Simulation summary

We ran DFT-PBEsol on Ga(Ge) (site 2 of 2) in HfGe₃O₈ (C2/m, No. 12) (1 of 9 replaced) and found that its ΔE_sub is 1.11 eV.
When In substituting for Mg in Mg2TaPd9 (P4/mmm) (1 in 8) is calculated with SCAN+rVV10 (remark: doubtful: it includes the strain energy of another functional's geometry), the ΔE_sub is -0.04 eV.
We ran optB86b-vdW on Pb substituting for Zr in LaZrN2 (R-3m) (1 in 7) (remark: doubtful: it includes the strain energy of another functional's geometry) and found that its ΔE_sub is 5.91 eV.
We ran TM on Te(Se) (site 1 of 5) in Ta₂W₃S₅Se₅ (Cm, No. 8) (1 of 15 replaced) (remark: doubtful: it includes the strain energy of another functional's geometry) and found that its ΔE_sub is 0.79 eV.
When Ta(Zr) (next to 2 C and 4 N) in Hf₃Zr₃CN₃ (P1, No. 1) (1 of 9 replaced) is calculated with DFT-PBEsol, the ΔE_sub is 1.18 eV.
When Sb(Cu) in rhombohedral perovskite LaCuO₃ (1 of 8 replaced) is calculated with DFT (r2SCAN) (remark: doubtful), the ΔE_sub is -3.08 eV.
When Zn(Al) in InGaAl₂P₄ (I-42m, No. 121) (1 of 16 replaced) is calculated with DFT (r2SCAN), the ΔE_sub is 1.67 eV.
When Si(Sb) in CsNaSb (I4/mmm, No. 139) (1 of 10 replaced) is calculated with PET-MAD-S 1.6 (machine-learned potential), the ΔE_sub is 2.13 eV.
We ran DFT-PBEsol on Ir(Ca) in powellite (CaMoO₄) (1 of 8 replaced) and found that its ΔE_sub is 10.70 eV.
We ran MS1 on Pb(In) in In₂MnZr₂S₆ (C2/m, No. 12) (1 of 6 replaced) (remark: not the ground state; doubtful: it includes the strain energy of another functional's geometry) and found that its ΔE_sub is 0.65 eV.
We ran DFT (LDA) on I substituting for Se (site 1 of 4) in ZrSn3Se8 (P-1) (1 in 16) (remark: doubtful: it includes the strain energy of another functional's geometry) and found that its ΔE_sub is -1.12 eV.
When Zr(Lu) in LuCuPbSe₃ (Cmcm, No. 63) (1 of 6 replaced) is calculated with DFT-PBEsol, the ΔE_sub is 1.32 eV.
We ran hybrid DFT (HSE06) on P substituting for As in BaPt2As2 (I4/mmm) (1 in 10) (remark: doubtful: it includes the strain energy of another functional's geometry) and found that its ΔE_sub is -0.14 eV.
We ran r2SCAN+SOC on Zn(Ga) in NiGa₄Al (I4/mcm, No. 140) (1 of 16 replaced) (remark: doubtful) and found that its ΔE_sub is 0.21 eV.
We ran DFT-PBEsol on Si substituting for Ge in thortveitite-type Sc2Ge2O7 (C2/m) (1 in 6) and found that its ΔE_sub is -3.49 eV.
When Te(Sb) in In₄AlP₃Sb₂ (I-4m2, No. 119) (1 of 6 replaced) is calculated with SCAN+rVV10 (remark: doubtful: it includes the strain energy of another functional's geometry), the ΔE_sub is 0.45 eV.